At the r²SCAN level, HfPt9Ga2 (space group P4/mmm) shows an electron occupation of the 5d subshell per hafnium atom of 2.9, a Hf 5d-band center vs. E_F (occupied states) of -3.89 eV, an electron occupation of the 5d subshell per platinum atom of 8.9, a Pt 5d-band center vs. E_F (occupied states) of -3.52 eV, an electron occupation of the 4s subshell per gallium atom of 1.3 and a Ga 4s-band center vs. E_F (occupied states) of -6.87 eV.

At the r2SCAN+rVV10 level, Ba₈Bi₅S (space group #82) shows an electron occupation of the 3p subshell per sulfur atom of 5.4 and a S 3p-band center vs. E_F (occupied states) of -2.48 eV.

At the r2SCAN+rVV10 level, C₁₈H₁₃Cl₂N₃OS (space group #2) shows an electron occupation of the 2p subshell per carbon atom of 2.7, an occupied C 2p band center relative to the valence band maximum of -5.32 eV, an electron occupation of the 1s subshell per hydrogen atom of 0.7, an occupied H 1s band center relative to the valence band maximum of -6.03 eV, an electron occupation of the 2p subshell per oxygen atom of 4.2 and an occupied O 2p band center relative to the valence band maximum of -5.47 eV.

According to r²SCAN, Ni₂RhZn (space group #65) has an electron occupation of the 3d subshell per nickel atom of 8.9, a Ni 3d-band center vs. E_F (occupied states) of -1.82 eV, an electron occupation of the 4d subshell per rhodium atom of 8.4, a Rh 4d-band center vs. E_F (occupied states) of -2.97 eV, an electron occupation of the 3d subshell per zinc atom of 10 and a Zn 3d-band center vs. E_F (occupied states) of -7.43 eV.

At the r2SCAN+rVV10 level, Au2SnTe3 (space group P-3m1) shows an electron occupation of the 5s subshell per tellurium atom of 1.9, a Te 5s-band center vs. E_F (occupied states) of -11.69 eV, an electron occupation of the 5p subshell per tellurium atom of 4.2 and a Te 5p-band center vs. E_F (occupied states) of -3.50 eV.

According to r²SCAN, BaPd₅Ga₃ (space group #63) has an electron occupation of the 5p subshell per barium atom of 5.9, a Ba 5p-band center vs. E_F (occupied states) of -13.60 eV, an electron occupation of the 4d subshell per palladium atom of 9.3, a Pd 4d-band center vs. E_F (occupied states) of -3.08 eV, an electron occupation of the 4s subshell per gallium atom of 1.3 and a Ga 4s-band center vs. E_F (occupied states) of -6.56 eV.

At the r²SCAN level, HfTi₂Mn (space group #71) shows an electron occupation of the 5d subshell per hafnium atom of 3.2, a Hf 5d-band center vs. E_F (occupied states) of -1.88 eV, an electron occupation of the 3d subshell per titanium atom of 2.9, a Ti 3d-band center vs. E_F (occupied states) of -1.49 eV, an electron occupation of the 3d subshell per manganese atom of 6.0 and a Mn 3d-band center vs. E_F (occupied states) of -1.41 eV.

At the r²SCAN level, AgAu₁₀Ga₂ (space group #69) shows an electron occupation of the 4p subshell per gallium atom of 2.6 and a Ga 4p-band center vs. E_F (occupied states) of -4.52 eV.

According to r²SCAN, Ca₂TiSn₂O₈ (space group #12) has an electron occupation of the 2p subshell per oxygen atom of 5.1 and an occupied O 2p band center relative to the valence band maximum of -1.74 eV.

At the r²SCAN level, Sc₂NbRu₅B₂ (space group #127) shows an electron occupation of the 3d subshell per scandium atom of 1.7, a Sc 3d-band center vs. E_F (occupied states) of -2.08 eV, an electron occupation of the 4d subshell per niobium atom of 4.0, a Nb 4d-band center vs. E_F (occupied states) of -2.81 eV, an electron occupation of the 4d subshell per ruthenium atom of 7.3 and a Ru 4d-band center vs. E_F (occupied states) of -2.47 eV.

At the r2SCAN+rVV10 level, K₃DyBi₂Se₆ (space group #12) shows an electron occupation of the 4p subshell per selenium atom of 4.9 and an occupied Se 4p band center relative to the valence band maximum of -1.55 eV.

At the r²SCAN level, Ta₄Mo₂Ga₃C₃ (space group #15) shows an electron occupation of the 4p subshell per gallium atom of 2.2, a Ga 4p-band center vs. E_F (occupied states) of -3.57 eV, an electron occupation of the 2p subshell per carbon atom of 3.2 and a C 2p-band center vs. E_F (occupied states) of -5.49 eV.

At the r2SCAN+rVV10 level, K₂AmCl₆ (space group #14) shows an electron occupation of the 3p subshell per potassium atom of 6.0, an occupied K 3p band center relative to the valence band maximum of -11.69 eV, an electron occupation of the 6d subshell per americium atom of 2.2, an electron occupation of the 5f subshell per americium atom of 6.0, an occupied Am 5f band center relative to the valence band maximum of -1.29 eV and an electron occupation of the 3p subshell per chlorine atom of 5.4.

At the r2SCAN+rVV10 level, C₅H₉N₂NaO₆ (space group #2) shows an electron occupation of the 2p subshell per carbon atom of 2.6, an occupied C 2p band center relative to the valence band maximum of -5.24 eV, an electron occupation of the 2p subshell per oxygen atom of 4.8, an occupied O 2p band center relative to the valence band maximum of -3.49 eV, an electron occupation of the 2p subshell per nitrogen atom of 2.7 and an occupied N 2p band center relative to the valence band maximum of -5.26 eV.

According to r²SCAN, RbBa2PtO4 (space group I4/mmm) has an electron occupation of the 4p subshell per rubidium atom of 5.9, an occupied Rb 4p band center relative to the valence band maximum of -10.60 eV, an electron occupation of the 5p subshell per barium atom of 5.9, an occupied Ba 5p band center relative to the valence band maximum of -12.36 eV, an electron occupation of the 5d subshell per platinum atom of 7.9 and an occupied Pt 5d band center relative to the valence band maximum of -3.22 eV.

At the r2SCAN+U level, CuTi(PO4)2 (space group P1) shows an electron occupation of the 2p subshell per oxygen atom of 5.0 and an occupied O 2p band center relative to the valence band maximum of -3.57 eV.

At the r²SCAN level, Ca2GaGe3 (space group Cm) shows an electron occupation of the 4p subshell per germanium atom of 3.1 and a Ge 4p-band center vs. E_F (occupied states) of -3.19 eV.

According to r²SCAN, Ca2PdCu3Ga4 (space group P-4m2) has an electron occupation of the 4d subshell per palladium atom of 9.3, a Pd 4d-band center vs. E_F (occupied states) of -3.50 eV, an electron occupation of the 3d subshell per copper atom of 9.7, a Cu 3d-band center vs. E_F (occupied states) of -3.33 eV, an electron occupation of the 4s subshell per gallium atom of 1.4 and a Ga 4s-band center vs. E_F (occupied states) of -6.38 eV.

At the r2SCAN+rVV10 level, PrFe(CN)6·4H2O (space group Cmcm) shows an electron occupation of the 5d subshell per praseodymium atom of 1.2, an occupied Pr 5d band center relative to the valence band maximum of -4.03 eV, an electron occupation of the 3d subshell per iron atom of 6.6, an occupied Fe 3d band center relative to the valence band maximum of -2.27 eV, an electron occupation of the 2p subshell per carbon atom of 2.5 and an occupied C 2p band center relative to the valence band maximum of -3.43 eV.

According to r²SCAN, Fe5CoGa2 (space group Pbam) has an electron occupation of the 4p subshell per gallium atom of 2.7 and a Ga 4p-band center vs. E_F (occupied states) of -4.13 eV.

According to r²SCAN, NaGaMo2O8 (space group C2/c) has an electron occupation of the 4s subshell per gallium atom of 0.4, an occupied Ga 4s band center relative to the valence band maximum of -6.00 eV, an electron occupation of the 4p subshell per gallium atom of 0.7, an occupied Ga 4p band center relative to the valence band maximum of -4.03 eV, an electron occupation of the 4d subshell per molybdenum atom of 3.4 and an occupied Mo 4d band center relative to the valence band maximum of -3.43 eV.

At the r²SCAN level, Ti6Al2O (space group Fm-3m) shows an electron occupation of the 3d subshell per titanium atom of 2.9, a Ti 3d-band center vs. E_F (occupied states) of -1.31 eV, an electron occupation of the 3p subshell per aluminum atom of 2.6, an Al 3p-band center vs. E_F (occupied states) of -2.41 eV, an electron occupation of the 2p subshell per oxygen atom of 4.9 and an O 2p-band center vs. E_F (occupied states) of -7.25 eV.

At the r2SCAN+U level, Ba₄PuNb₃O₁₂ (space group #229) shows an electron occupation of the 4d subshell per niobium atom of 2.8, a Nb 4d-band center vs. E_F (occupied states) of -5.53 eV, an electron occupation of the 2p subshell per oxygen atom of 5.0 and an O 2p-band center vs. E_F (occupied states) of -5.31 eV.

At the r2SCAN+U+rVV10 level, MnSn₂(BO₃)₂ (space group #12) shows an electron occupation of the 3d subshell per manganese atom of 5.2, an occupied Mn 3d band center relative to the valence band maximum of -2.10 eV, an electron occupation of the 5s subshell per tin atom of 1.6, an occupied Sn 5s band center relative to the valence band maximum of -4.49 eV, an electron occupation of the 5p subshell per tin atom of 1.2 and an occupied Sn 5p band center relative to the valence band maximum of -3.45 eV.

According to r²SCAN, LaMnAl4 (space group Cmcm) has an electron occupation of the 5d subshell per lanthanum atom of 2.5, a La 5d-band center vs. E_F (occupied states) of -2.33 eV, an electron occupation of the 4f subshell per lanthanum atom of 0.2, a La 4f-band center vs. E_F (occupied states) of -1.31 eV, an electron occupation of the 3d subshell per manganese atom of 5.7 and a Mn 3d-band center vs. E_F (occupied states) of -2.72 eV.

According to r²SCAN, SrAuF₆ (space group #12) has an electron occupation of the 5d subshell per gold atom of 8.3, an occupied Au 5d band center relative to the valence band maximum of -4.89 eV, an electron occupation of the 2p subshell per fluorine atom of 5.6 and an occupied F 2p band center relative to the valence band maximum of -3.39 eV.

At the r2SCAN+U level, MgNiPt₂O₆ (space group #65) shows an electron occupation of the 3d subshell per nickel atom of 8.4, an occupied Ni 3d band center relative to the valence band maximum of -1.80 eV, an electron occupation of the 5d subshell per platinum atom of 7.6, an occupied Pt 5d band center relative to the valence band maximum of -3.80 eV, an electron occupation of the 2p subshell per oxygen atom of 5.0 and an occupied O 2p band center relative to the valence band maximum of -4.18 eV.

According to r²SCAN, Ca₄Rh₇Sn₆ (space group #229) has an electron occupation of the 4d subshell per rhodium atom of 8.6, a Rh 4d-band center vs. E_F (occupied states) of -1.98 eV, an electron occupation of the 5s subshell per tin atom of 1.5, a Sn 5s-band center vs. E_F (occupied states) of -7.52 eV, an electron occupation of the 5p subshell per tin atom of 2.9 and a Sn 5p-band center vs. E_F (occupied states) of -2.67 eV.

According to r2SCAN+rVV10, C₁₀H₁₁NO₄ (space group #2) has an electron occupation of the 2p subshell per nitrogen atom of 3.4 and an occupied N 2p band center relative to the valence band maximum of -6.17 eV.

At the r2SCAN+U level, NaTi₃F₁₀ (space group #43) shows an electron occupation of the 3d subshell per titanium atom of 1.9, an occupied Ti 3d band center relative to the valence band maximum of -3.67 eV, an electron occupation of the 2p subshell per fluorine atom of 5.6 and an occupied F 2p band center relative to the valence band maximum of -5.84 eV.

According to r2SCAN+rVV10, FeIn₂S₄ (space group #121) has an electron occupation of the 3d subshell per iron atom of 6.3, an occupied Fe 3d band center relative to the valence band maximum of -3.10 eV, an electron occupation of the 5s subshell per indium atom of 1.0, an occupied In 5s band center relative to the valence band maximum of -7.24 eV, an electron occupation of the 5p subshell per indium atom of 1.5 and an electron occupation of the 3p subshell per sulfur atom of 4.7.

According to r²SCAN, NaPr2(SO4)2F3 (space group C2/c) has an electron occupation of the 5d subshell per praseodymium atom of 1.0, an occupied Pr 5d band center relative to the valence band maximum of -3.67 eV, an electron occupation of the 3p subshell per sulfur atom of 1.2, an occupied S 3p band center relative to the valence band maximum of -6.04 eV, an electron occupation of the 2p subshell per oxygen atom of 4.9 and an occupied O 2p band center relative to the valence band maximum of -2.69 eV.